Calculated properties

PtGa2 in contact with AlAs (001) by r²SCAN with HSE06 band edges (remark: this method failed a lab check: a barrier's change between two contacts on one III–V crystal; this method failed a lab check: a barrier's change between two nitrides or other such compounds on Si or Ge) → n-SBH 0.975 eV, p-SBH 1.02 eV
Ag (001)/Li2O (110) by r²SCAN+rVV10 with HSE06 band edges → n-SBH 3.82 eV
orthorhombic Ru5Si3 (010)/tetragonal Si3Ge (112) [diamond structure (110)] Schottky contact by r²SCAN+rVV10 with HSE06 band edges (remark: this method failed a lab check: a barrier's change between two metals on one substrate) → n-SBH 0.463 eV, p-SBH 0.362 eV
A15 W (110)/pyrochlore Lu2Sn2O7 (110) Schottky contact by r²SCAN+rVV10 with HSE06 band edges (remark: this method failed a lab check: a barrier's change between two metals on one substrate) → n-SBH 0.997 eV, p-SBH 3.45 eV
Cu (111)/MgGa2O4 (001) by r²SCAN+rVV10 with HSE06 band edges → n-SBH 1.76 eV
Pd (111)/BeAl2O4 (100) by r²SCAN+rVV10 with HSE06 band edges → n-SBH 5.83 eV
cubic ThN (100)/cubic BaS (100) Schottky contact by r²SCAN+rVV10 with HSE06 band edges (remark: this method failed a lab check: a barrier's change between two metals on one substrate) → n-SBH 0.106 eV, p-SBH 2.96 eV
hexagonal Mg (0001)/cubic LiBr (100) Schottky contact by r²SCAN+rVV10 with HSE06 band edges (remark: this method failed a lab check: a barrier's change between two metals on one substrate) → n-SBH 2.74 eV, p-SBH 3.39 eV
hexagonal MoP (0001)/orthorhombic KCuO2 (110) Schottky contact by r²SCAN+rVV10 with HSE06 band edges (remark: this method failed a lab check: a barrier's change between two metals on one substrate) → n-SBH 0.483 eV, p-SBH 2.46 eV
monolayer ZrS2 on Hf(0001) by r²SCAN+rVV10 with HSE06 band edges (remark: the sheet didn't stay whole; this method failed a lab check: a barrier's change between two contacts, against spectra) → n-SBH 0.661 eV, p-SBH 1.33 eV
Pm-3m ScPt(111) on P-3m1 La2O3(0001) by r²SCAN+rVV10 with HSE06 band edges (remark: this method failed a lab check: a barrier's change between two metals on one substrate) → n-SBH 1.76 eV, p-SBH 3.51 eV
H-phase Ti2AlN (0001)/hexagonal WS2 (0001) Schottky contact by r²SCAN+rVV10 with HSE06 band edges (remark: this method failed a lab check: a barrier's change between two metals on one substrate) → n-SBH 0.717 eV, p-SBH 0.787 eV
face-centered cubic Pd (111)/triclinic In4Sn3O12 (001) Schottky contact by r²SCAN+rVV10 with HSE06 band edges (remark: this method failed a lab check: a barrier's change between two metals on one substrate) → n-SBH 0.302 eV, p-SBH 2.48 eV
cubic Ir (110)/cubic Cu3TaS4 (110) Schottky contact by r²SCAN+rVV10 with HSE06 band edges (remark: this method failed a lab check: a barrier's change between two metals on one substrate) → n-SBH 1.42 eV, p-SBH 1.42 eV
cubic RuAl (100)/orthorhombic PbCl2 (001) Schottky contact, fit 4 by r²SCAN+rVV10 with HSE06 band edges (remark: this method failed a lab check: a barrier's change between two metals on one substrate) → n-SBH 1.18 eV, p-SBH 3.07 eV
Ho in contact with Cd2SeTe (001) by r²SCAN with HSE06 band edges (remark: this method failed a lab check: a barrier's change between two contacts on one III–V crystal; this method failed a lab check: a barrier's change between two nitrides or other such compounds on Si or Ge; 4f levels left out) → n-SBH -0.409 eV, p-SBH 1.51 eV
Fm-3m Ag(100) on Pnma Mg2SiO4(100) by r²SCAN+rVV10 with HSE06 band edges (remark: this method failed a lab check: a barrier's change between two metals on one substrate) → n-SBH 3.38 eV, p-SBH 3.40 eV
V (110)/polar orthorhombic hafnia-type HfO2 (110) by r²SCAN+rVV10 with HSE06 band edges → n-SBH 1.51 eV
Fm-3m Au(111) on R-3m NaInS2(10-14) by r²SCAN+rVV10 with HSE06 band edges (remark: this method failed a lab check: a barrier's change between two metals on one substrate) → n-SBH 0.930 eV, p-SBH 1.87 eV
hexagonal C (0001)/zircon-type YVO4 (100) Schottky contact by r²SCAN+rVV10 with HSE06 band edges (remark: this method failed a lab check: a barrier's change between two metals on one substrate) → n-SBH 0.457 eV, p-SBH 4.00 eV
TaSi2 in contact with InP (110) by r²SCAN with HSE06 band edges (remark: this method failed a lab check: a barrier's change between two contacts on one III–V crystal; this method failed a lab check: a barrier's change between two nitrides or other such compounds on Si or Ge) → n-SBH 0.317 eV, p-SBH 1.02 eV
hexagonal TaS2 (0001)/ReO3-type ScF3 (110) Schottky contact, fit 3 by r²SCAN+rVV10 with HSE06 band edges (remark: this method failed a lab check: a barrier's change between two metals on one substrate) → n-SBH 3.30 eV, p-SBH 5.49 eV
cubic FeNi3 (110)/cubic AlAs (110) Schottky contact by r²SCAN+rVV10 with HSE06 band edges (remark: this method failed a lab check: a barrier's change between two metals on one substrate) → n-SBH 0.958 eV, p-SBH 1.02 eV
Be on AlGaSb2(001) by r²SCAN with HSE06 band edges (remark: this method failed a lab check: a barrier's change between two contacts on one III–V crystal; this method failed a lab check: a barrier's change between two nitrides or other such compounds on Si or Ge) → n-SBH 0.416 eV, p-SBH 0.432 eV